Within HSE06, SrB2O(OH)6·2H2O in P-1 is found to have a theoretical lowest direct bandgap of 7.18 eV and a theoretical E_gap with SO coupling of 7.10 eV.